Computed values

Zr3Ta2C5(10-110) surface (space group R-3m) by r2SCAN meta-GGA => adsorption energy of F by r2SCAN -1.377 eV